Computed values

formula  space group  system  method  remark  result  measured
wurtzite zinc selenide  No. 186  -  PBE  -  calculated bandgap 1.18 eV  band gap = 2.8 eV (wurtzite)
monoclinic NbTi3O8  No. 10  shear strain of +3% between the [010] and [001] directions  RPBE  doubtful  near-Fermi-level density of states (DOS, window half-width ≈ 0.4 eV) 0.342 states/eV per atom  -
monoclinic strontium carbide  -  -  PBE0@PBE  -  calculated lowest direct band-gap energy E_dir 4.696 eV  -
rhombohedral ordered PbHf0.5Ti0.5O3  No. 160  -  HSE06  -  calculated bandgap 4.13 eV  -
InGa3S4  P3m1  -  r2SCAN+D3(BJ)  -  mass density 4.148 g/cm3; average nearest-neighbor distance ⟨d_NN⟩ 2.378 Å; a 3.645 Å; lattice constant c 15.73 Å; average nearest-neighbor distance at the 3-coordinate S site 2.378 Å  -
rhombohedral ordered Mg0.5Zn0.5SnO3  No. 146  biaxially strained by -1% in the (0001) plane  PBEsol  -  a 5.239 Å; lattice constant c 14.21 Å; mass density 6.239 g/cm3; average nearest-neighbor distance ⟨d_NN⟩ 2.027 Å; minimum first-shell distance around Zn 2.022 Å; distance from Zn to its farthest first-shell neighbor 2.022 Å  -
trigonal In3Ga2AlP6  No. 156  -  PBEsol  -  hole effective mass m_h* harmonically averaged over directions 0.245 mₑ  -
Mn2CoNi  Pmmm  -  PET-OMat-S (machine-learned potential)  not the ground state  K_0 175 GPa  -